{"formula": "α-cristobalite SiO2(101) slab bearing 4.9 single silanols (≡Si-OH) per square nanometer of surface", "case": "band of the O-C stretch of CH3 bonded to O (mixed with the Hf-O stretch of O bonded to C and Hf; the highest in wavenumber of 3 such; one mode per cell) at the reacting site before the step O-Hf(OMe)3* → O-HfH(OMe)2* + H2C=O (earlier: Hf(OMe)4 monomer binds at O-H and loses OMe as MeOH), lateral cell size 1.6 nm²", "xc": "PBEsol", "remark": "such values missed their lab check in r2SCAN+rVV10", "harm. freq. [cm⁻¹]": 1210}
{"formula": "amorphous InGaZnO4 surface with 6.9 OH groups per nm²", "case": "band of the O-H stretch of OH bonded to Ga and In (one mode per cell) at the reacting site after the step O-SiH2(NHtBu)* + H2O → O-SiH2(OH)* + tBuNH2 (earlier: SiH2(NHtBu)2 binds at O-H and loses NHtBu as tBuNH2), lateral cell size 1.2 nm²", "xc": "rev-vdW-DF2", "remark": "such values missed their lab check in r2SCAN+rVV10; one small patch, and a learned potential made the glass; the product may have lower forms", "harm. freq. [cm⁻¹]": 3619}
{"formula": "alpha-Al2O3", "sg": "R-3c", "case": "C on Al's site next to Mg on Al's site, charge +3, C1 symmetry, local vibrational mode: the 3rd highest of 3, mostly of atoms other than the defect's C", "xc": "PBEsol at r2SCAN's lattice", "remark": "its lab check passed, but had no case like this; the ground state's spin is unsure", "harm. freq. [cm⁻¹]": 1042}
{"formula": "(0001) surface of β-Si3N4 bearing 6.0 NH2 and 6.0 NH per square nanometer", "case": "band of the rock of CH3 bonded to N (mixed with the rock of CH3 bonded to C; the higher in wavenumber of 2 such; 2 modes per cell) at the reacting site before the step N-Hf(NH2)(NEtMe)2* + NH3 → N-Hf(NH2)2(NEtMe)* + HNEtMe (earlier: Hf(NEtMe)4 binds at N-H and loses NEtMe as HNEtMe, then NH3 replaces the grafted group's NEtMe with NH2, releasing HNEtMe), lateral cell size 1.5 nm²", "xc": "rev-vdW-DF2", "remark": "such values missed their lab check in r2SCAN+rVV10", "mean harmonic wavenumber weighted by IR intensity [cm⁻¹]": 1199}
{"formula": "bare Mo(110)", "case": "band of the C-H stretch of CH3 bonded to C (the lower in wavenumber of 2 such; 2 modes per cell) at the reacting site after the step SiH3(NiPr2) → SiH3* + NiPr2*, 1.1 nm² cell", "xc": "PBEsol", "remark": "such values missed their lab check in r2SCAN+rVV10; the product may have lower forms", "mean harmonic wavenumber weighted by IR intensity [cm⁻¹]": 2789}
{"formula": "(10-10) face of AlN whose topmost Al atoms each carry one NH2 and whose topmost N atoms each carry one H", "case": "band of the rock of CH3 bonded to Si (mixed with the antisymmetric Si-C stretch of CH3 bonded to Si; the 3rd highest in wavenumber of 3 such; one mode per cell) at the reacting site after the step N-H* + SiMe3(NMe2) → N-SiMe3* + HNMe2, lateral cell size 0.9 nm²", "xc": "r2SCAN+rVV10", "remark": "the product may have lower forms", "harm. freq. [cm⁻¹]": 664, "harmonic frequency with H replaced by D [cm⁻¹]": 502}
{"formula": "NH2/H-terminated Si(100)-(2×1) (one of each per dimer, all NH2 on the same side of the dimer row)", "case": "band of the Hf-N stretch of N bonded to two C and Hf (mixed with the rock of CH3 bonded to C; rock of CH3 bonded to N; the higher in wavenumber of 2 such; 2 modes per cell) at the reacting site after the step N-H* + Hf(NEtMe)4 → N-Hf(NEtMe)3* + HNEtMe, lateral cell size 1.2 nm²", "xc": "r2SCAN+rVV10", "remark": "the product may have lower forms", "mean harmonic wavenumber weighted by IR intensity [cm⁻¹]": 564, "harmonic frequency with H replaced by D [cm⁻¹]": 488}
{"formula": "adsorbate-free Ru(0001)", "case": "band of the in-plane vibration of H bonded to three Ru (mixed with the bend of CH bonded to two C and Ru; the lower in wavenumber of 2 such; 2 modes per cell) at the reacting site before the step C5H5* + H* → CpH (earlier: CpH dissociates at a bond to H), lateral cell size 1.0 nm²", "xc": "r2SCAN+rVV10", "remark": "such values missed their lab check in r2SCAN+rVV10", "mean harmonic wavenumber weighted by IR intensity [cm⁻¹]": 885, "harmonic frequency with H replaced by D [cm⁻¹]": 650}
{"formula": "(-111) facet of monoclinic HfO2 hydroxylated to 2.3 terminal and 2.3 bridging OH sites per nm²", "case": "band of the bend of OH bonded to two Hf (the highest in wavenumber of 4 such; one mode per cell) at the reacting site after the step O-H* + Si(nPr)Cl3 → O-Si(nPr)Cl2* + HCl, lateral cell size 1.3 nm²", "xc": "rev-vdW-DF2", "remark": "such values missed their lab check in r2SCAN+rVV10; the product may have lower forms", "harm. freq. [cm⁻¹]": 1029}